First-principles data

## ZrGeO₄ (Cmmm)
WC results
m_h* (harmonic average over directions): 1.687 m₀

## ordered Sn₀.₇₅Si₀.₂₅O₂ (R3̄), +3% [112̄0] uniaxial strain, lateral dimensions fixed
r²SCAN results
m_h* (harmonic average over directions): 2.121 m₀
energy relative to the unstrained structure: 11.45 meV per atom
uniaxial stress (tension positive): 12.29 GPa

## CdMnSe₂ (Cm), +2.25% [001] uniaxial strain, lateral dimensions fixed
r²SCAN results
remark: doubtful
m_h* (harmonic average over directions): 0.445 m₀

## ordered WS₁.₂₅Se₀.₇₅ (P3m1), under biaxial strain of -1% in the (0001) plane
PBE+D3(BJ) results
m_h* (harmonic average over directions): 0.930 m₀
energy relative to the unstrained structure: 3.389 meV per atom
mean biaxial stress (tension positive): -2.853 GPa

## PbTi2SnO6 (P4/mmm)
LDA results
m_h* (harmonic average over directions): 0.383 m₀

## CaBaSn₂O₆ (P4/mmm), in the CaPbSn₂O₆ lattice
MS2 results
remark: doubtful
m_h* (harmonic average over directions): 1.806 m₀

## InAlO₃ (P6₃/mmc), under 3 GPa pressure
PBE results
m_h* (harmonic average over directions): 1.479 m₀

## MgGeAs2 (Pna21)
PBEsol results
m_h* (harmonic average over directions): 0.173 m₀

## Na2H8AsPO10 (Pm)
r²SCAN results
remark: doubtful
m_h* (harmonic average over directions): 8.615 m₀

## LaHO2 (P21/m), -1.5% biaxial strain in the (001) plane
PBE+D3 results
m_h* (harmonic average over directions): 2.861 m₀

## SnCdSeTe (Pmn2₁)
LDA results
remark: doubtful: the gap is so narrow that the bands may be inverted
m_h* (harmonic average over directions): 0.380 m₀

## Al5BP6 (Cm)
PBEsol results
m_h* (harmonic average over directions): 0.354 m₀
modulus of rigidity (Hill average): 53.20 GPa
Young's modulus E in the Hill approximation: 134.4 GPa

## Pb₃CdSe₄ (C2/m), under biaxial strain of -1.5% in the (100) plane
PBEsol results
m_h* (harmonic average over directions): 0.177 m₀
energy relative to the unstrained structure: 2.836 meV per atom
mean biaxial stress (tension positive): -1.099 GPa

## beta-InSe (P6₃/mmc), under biaxial strain of -3% in the (0001) plane
LDA results
m_h* (harmonic average over directions): 0.258 m₀
energy relative to the unstrained structure: 14.31 meV per atom
mean biaxial stress (tension positive): -2.855 GPa
measured: unstrained InSe (γ, R3m): hole mass 0.73 m_e (in the basal plane, photoluminescence)

## Cs₂YAgF₆ (Fm3̄m), under biaxial strain of +4.5% in the (110) plane, other dimensions fixed
WC results
remark: doubtful
m_h* (harmonic average over directions): 2.304 m₀

## anatase-type SnO₂
PBEsol results
remark: doubtful
m_h* (harmonic average over directions): 3.296 m₀